formula & case & theory & remark & Gibbs free energy of activation ΔG‡ at 80 °C for the greatest climb from the reactants or any previously reached minimum [kJ mol⁻¹] & decadic logarithm of the Eyring–Polanyi rate per bond in s⁻¹ at 80 °C with etchant at 1 mol dm⁻³ & Gibbs free energy of activation ΔG‡ at 160 °C for the greatest climb from the reactants or any previously reached minimum [kJ mol⁻¹] & decadic logarithm of the Eyring–Polanyi rate per bond in s⁻¹ at 160 °C with etchant at 1 mol dm⁻³ \\
\hline
splitting of the Zn(OH)(H2O)2-OZn(OH)(H2O)2 cluster at its Zn-O linkage by H2PO4⁻ in aqueous medium (model for IGZO, ITO and other In, Ga, Zn or Sn oxides) & with 3 extra explicit water molecules and 1 M etchant, route where the new group first attaches to the metal & ωB97M-V/SMD//B3LYP-D4 & this method missed its lab check; the change with temperature is unreliable; the metal has fewer neighbors than in many solids, so may react far more easily than its film; the metal may hold too few waters; ωB97M-V's barriers on metals are below measured ones; forms with a further bridge, which can be much lower, were left out & 22.2 & 9.6 & 23.0 & 10.2 \\